Simulation summary

LuZn3As3 (P63/mmc) / HSE06 / magnetic moment 0.00 μ_B/atom
Zn3MoN4 (Pmn21), (010) surface / r2SCAN / γ_surf 0.97 J m⁻²
(10-13) Co3Nb2V surface (P63/mmc, no. 194) / r2SCAN / γ_surf 2.84 J m⁻²
OSe3Te (P1, no. 1) / phonons at Γ and the response to a field (r2SCAN+rVV10) / static dielectric constant used in AMSET 19.7 / effective phonon energy for polar optical scattering 22 meV
Cu2S3Si (Cmc21, no. 36) / B3LYP / optical permittivity ε_opt 6.31 / min. optical phonon freq. (Γ point) 63 cm^-1 / maximum phonon frequency ω_max at Γ (with NAC) 580 cm^-1
Li2ZnSiTe4 (I-42m) / r2SCAN / largest principal value of the r2SCAN BTE lattice thermal conductivity tensor at room temperature 6.96 W/mK
Pd8GaGe2 (C2/m) / anisotropic Eliashberg theory in r2SCAN / anisotropic Eliashberg T_c (r2SCAN) 0.5 K
TcCoSi4 (I4/mcm) / r2SCAN / ρ 5.70 g/cm^3 / formation energy with respect to competing phases 321 meV atom⁻¹ / cohesive energy 5.08 eV atom⁻¹ / density of states at the Fermi level 0.55 per eV per atom
Bi2Pt3Sn (Cmcm, no. 63) / r2SCAN, with independent particles / imaginary part of the film's refractive index at 248 nm 2.21 / n_film(248 nm) 1.66
(210) double perovskite Ba2LuO6Sb surface / r2SCAN / γ_surf 1.41 J m⁻²
Fe6CoGe (P4/mmm) / r2SCAN / volume 11.9 A^3/atom
AsInTeZn (R3m, no. 160) / r2SCAN+rVV10 / largest principal value of the r2SCAN BTE lattice thermal conductivity tensor at room temperature 13.13 W/mK
AsN9 (P21/c) / r2SCAN / E_f 0.68 eV atom⁻¹
zircon-type AsO4Sc / r2SCAN / band gap temperature coefficient near 300 K at fixed lattice (r2SCAN phonons) -0.866 meV/K
(131) Al5Co6Fe surface (Cmmm, no. 65) / r2SCAN / γ_surf 2.55 J m⁻²
Ca3Cu2Ge3 (Cmcm, no. 63) / r2SCAN / imaginary part of the interband dielectric function averaged over 800–2500 nm 15.5 / average C_abs/V of a small sphere in water (λ = 700–1350 nm) 8.0 μm² per μm³ / average C_abs/V of a small sphere in water (λ = 400–700 nm) 14.7 μm² per μm³